1. a-InGaZnO4 at a low density of 4.75 g/cm³, O atom (bonded to 1 In, 1 Ga and 1 Zn at 1.85 to 2.12 Å), defect-free, quenched sample 5: r²SCAN with semicore states (remark: such values missed their lab check; a learned potential made the glass) ¹⁷O quadrupolar coupling constant C_Q 5.06 MHz
2. amorphous mixed oxide of indium, gallium and zinc in the atomic proportions 2:1:3, O atom (bonded to 4 Zn at 1.92 to 2.00 Å), defect-free, quenched sample 2: r²SCAN with semicore states (remark: such values missed their lab check; a learned potential made the glass) ¹⁷O quadrupolar coupling constant C_Q 2.11 MHz
3. amorphous mixed oxide of indium, gallium and zinc in the atomic proportions 1:1:2, O atom (bonded to 1 Ga and 3 Zn; 3.02 Å from the defect) at an O vacancy holding one H (charge +1; as H on metal; the missing O was bonded to 1 In and 2 Zn; nearest metals Zn at 1.8 Å, In at 2.0 Å, Zn at 2.8 Å, Zn at 2.9 Å and Zn at 3.0 Å): r²SCAN (remark: such values missed their lab check; a learned potential made the glass) ¹⁷O quadrupolar coupling constant C_Q 3.49 MHz, asymmetry η_Q of the quadrupole coupling tensor 0.34
4. amorphous mixed oxide of indium, gallium and zinc in the atomic proportions 4:2:3, O atom (bonded to 2 In and 2 Zn; 2.95 Å from the defect) at an O vacancy holding one H (charge +1; as H on metal; the missing O was bonded to 2 In and 2 Ga; nearest metals Ga at 1.8 Å, Ga at 2.1 Å, In at 2.5 Å, In at 2.5 Å and Zn at 3.2 Å): HSE06 on r²SCAN geometries (remark: such values missed their lab check; a learned potential made the glass) ¹⁷O quadrupolar coupling constant C_Q -2.17 MHz
5. amorphous Ga-Zn oxide (Ga:Zn = 2:1), O atom (bonded to 3 Ga; 3.52 Å from the defect) at an O vacancy holding one H (charge -1; as H on metal; the missing O was bonded to 2 Ga and 1 Zn; nearest metals Ga at 1.3 Å, Ga at 2.0 Å, Zn at 2.1 Å, Ga at 3.1 Å and Ga at 3.3 Å): r²SCAN (remark: such values missed their lab check; a learned potential made the glass; metals trap two of the electrons, and in HSE06 such forms are almost never as stable as charge +1) ¹⁷O quadrupolar coupling constant C_Q 5.35 MHz, asymmetry η_Q of the quadrupole coupling tensor 0.06
6. amorphous In-Ga-O with In:Ga = 3:1, O atom (bonded to 3 In; 3.27 Å from the defect) at interstitial H (charge -1; as a hydroxyl; nearest metals In at 2.7 Å, In at 2.7 Å, In at 2.7 Å, Ga at 2.8 Å and In at 3.2 Å): LAK on r²SCAN geometries (remark: such values missed their lab check; a learned potential made the glass; metals trap two of the electrons, and in HSE06 such forms are almost never as stable as charge +1; includes a lasting rearrangement of the glass) ¹⁷O quadrupolar coupling constant C_Q -1.99 MHz
7. amorphous mixed oxide of indium, gallium and zinc in the atomic proportions 2:1:1, O atom (bonded to 3 In and 1 Zn; 3.22 Å from the defect) at an O vacancy (charge 0; the missing O was bonded to 3 In and 1 Zn; nearest metals Zn at 1.7 Å, In at 2.1 Å, In at 2.1 Å, In at 2.6 Å and In at 3.5 Å): r²SCAN (remark: such values missed their lab check; a learned potential made the glass) ¹⁷O quadrupolar coupling constant C_Q 2.57 MHz, asymmetry η_Q of the quadrupole coupling tensor 0.85
8. amorphous In-Ga oxide (In:Ga = 1:1), O atom (bonded to 1 In and 2 Ga; 3.39 Å from the defect) at an O vacancy holding one H (charge -1; as H on metal; the missing O was bonded to 3 In; nearest metals In at 1.7 Å, In at 1.9 Å, In at 2.4 Å, Ga at 3.4 Å and In at 3.4 Å): HSE06 on r²SCAN geometries (remark: such values missed their lab check; a learned potential made the glass; metals trap two of the electrons, and in HSE06 such forms are almost never as stable as charge +1) ¹⁷O quadrupolar coupling constant C_Q 5.56 MHz
9. amorphous In-Ga-Zn oxide (In:Ga:Zn = 1:2:1), O atom (bonded to 2 Ga and 1 Zn; 3.92 Å from the defect) at interstitial H (charge +1; as a hydroxyl; nearest metals Ga at 2.4 Å, Ga at 2.4 Å, Ga at 2.7 Å, Ga at 2.8 Å and Ga at 3.2 Å): HSE06 on r²SCAN geometries (remark: such values missed their lab check; a learned potential made the glass; includes a lasting rearrangement of the glass) ¹⁷O quadrupolar coupling constant C_Q 6.20 MHz
10. amorphous In-Zn-O with In:Zn = 1:3, O atom (bonded to 1 In and 3 Zn; 3.95 Å from the defect) at interstitial H (charge +1; as a hydroxyl; nearest metals Zn at 2.4 Å, Zn at 2.5 Å, Zn at 2.5 Å, Zn at 2.5 Å and In at 2.6 Å): HSE06 on r²SCAN geometries (remark: such values missed their lab check; a learned potential made the glass) ¹⁷O quadrupolar coupling constant C_Q 1.77 MHz
11. amorphous form of Ga2O3, O atom (bonded to 3 Ga at 1.80 to 1.92 Å) (the lower in coupling of 2 such), defect-free, quenched sample 2: r²SCAN with semicore states (remark: such values missed their lab check; a learned potential made the glass) ¹⁷O quadrupolar coupling constant C_Q 4.32 MHz
12. amorphous In-Ga-O with In:Ga = 1:2, O atom (bonded to 1 In and 2 Ga at 1.85 to 2.17 Å), defect-free, quenched sample 2: HSE06 on r²SCAN geometries (remark: such values missed their lab check; a learned potential made the glass) ¹⁷O quadrupolar coupling constant C_Q 5.23 MHz
13. amorphous In-Zn-O with In:Zn = 1:2, O atom (bonded to 1 In and 3 Zn; 3.92 Å from the defect) at interstitial H (charge +1; as a hydroxyl; nearest metals Zn at 2.5 Å, Zn at 2.5 Å, In at 2.7 Å, In at 2.9 Å and Zn at 3.1 Å): r²SCAN (remark: such values missed their lab check; a learned potential made the glass; includes a lasting rearrangement of the glass) ¹⁷O quadrupolar coupling constant C_Q 1.56 MHz, asymmetry η_Q of the quadrupole coupling tensor 0.82
14. amorphous In-Ga-Zn oxide (In:Ga:Zn = 1:1:4), O atom (bonded to 1 In, 1 Ga and 1 Zn at 1.82 to 2.21 Å), defect-free, quenched sample 2: r²SCAN (remark: such values missed their lab check; a learned potential made the glass) ¹⁷O quadrupolar coupling constant C_Q 5.28 MHz, asymmetry η_Q of the quadrupole coupling tensor 0.60
15. amorphous mixed oxide of indium, gallium and zinc in the atomic proportions 10:1:1, O atom (bonded to 3 In at 2.02 to 2.09 Å), defect-free, quenched sample 4: r²SCAN (remark: such values missed their lab check; a learned potential made the glass) ¹⁷O quadrupolar coupling constant C_Q 4.84 MHz, asymmetry η_Q of the quadrupole coupling tensor 0.30
16. amorphous mixed oxide of indium, gallium and zinc in the atomic proportions 5:1:6, O atom (bonded to 1 In, 1 Ga and 2 Zn at 1.86 to 2.24 Å), defect-free, quenched sample 3: HSE06 on r²SCAN geometries (remark: such values missed their lab check; a learned potential made the glass) ¹⁷O quadrupolar coupling constant C_Q -4.08 MHz
17. amorphous In-Ga-O with In:Ga = 1:5, O atom (bonded to 3 Ga; 3.63 Å from the defect) at interstitial H (charge +1; as a hydroxyl; nearest metals Ga at 2.5 Å, Ga at 2.5 Å, Ga at 2.7 Å, Ga at 2.8 Å and Ga at 3.1 Å): r²SCAN (remark: such values missed their lab check; a learned potential made the glass) ¹⁷O quadrupolar coupling constant C_Q 5.91 MHz, asymmetry η_Q of the quadrupole coupling tensor 0.45
18. amorphous mixed oxide of indium, gallium and zinc in the atomic proportions 1:3:2, O atom (bonded to 2 Ga and 1 Zn at 1.86 to 1.96 Å), defect-free, quenched sample 5: HSE06 on r²SCAN geometries (remark: such values missed their lab check; a learned potential made the glass) ¹⁷O quadrupolar coupling constant C_Q 5.00 MHz
19. amorphous In-Zn-O with In:Zn = 5:1, O atom (bonded to 4 In; 3.85 Å from the defect) at interstitial H (charge -1; as a hydroxyl; nearest metals In at 2.6 Å, In at 2.7 Å, In at 2.8 Å, In at 2.9 Å and In at 2.9 Å): HSE06 on r²SCAN geometries (remark: such values missed their lab check; a learned potential made the glass; it may ionize in a larger cell; metals trap two of the electrons, and in HSE06 such forms are almost never as stable as charge +1; includes a lasting rearrangement of the glass) ¹⁷O quadrupolar coupling constant C_Q 2.78 MHz
20. amorphous mixed oxide of indium, gallium and zinc in the atomic proportions 1:3:6, O atom (bonded to 4 Zn; 2.88 Å from the defect) at an O vacancy holding two H (charge 0; as two H on metals; the missing O was bonded to 1 In, 1 Ga and 2 Zn; nearest metals Ga at 1.8 Å, Zn at 1.8 Å, Zn at 2.5 Å, In at 2.9 Å and Zn at 3.5 Å): r²SCAN (remark: such values missed their lab check; a learned potential made the glass; includes a lasting rearrangement of the glass) ¹⁷O quadrupolar coupling constant C_Q 1.57 MHz, asymmetry η_Q of the quadrupole coupling tensor 0.63
21. amorphous mixed oxide of indium, gallium and zinc in the atomic proportions 2:2:1, O atom (bonded to 1 In, 1 Ga and 1 Zn at 1.87 to 2.19 Å), defect-free, quenched sample 4: r²SCAN with semicore states (remark: such values missed their lab check; a learned potential made the glass) ¹⁷O quadrupolar coupling constant C_Q 4.29 MHz
22. amorphous Ga-Zn-O with Ga:Zn = 1:1, O atom (bonded to 2 Ga and 1 Zn; 3.51 Å from the defect) at interstitial H (charge +1; as a hydroxyl; nearest metals Zn at 2.3 Å, Zn at 2.4 Å, Zn at 2.5 Å, Zn at 2.8 Å and Zn at 3.2 Å): HSE06 on r²SCAN geometries (remark: such values missed their lab check; a learned potential made the glass) ¹⁷O quadrupolar coupling constant C_Q 5.82 MHz
23. amorphous mixed oxide of indium, gallium and zinc in the atomic proportions 3:1:2, O atom (bonded to 2 In and 1 Zn at 1.89 to 2.17 Å), defect-free, quenched sample 2: r²SCAN with semicore states (remark: such values missed their lab check; a learned potential made the glass) ¹⁷O quadrupolar coupling constant C_Q 4.86 MHz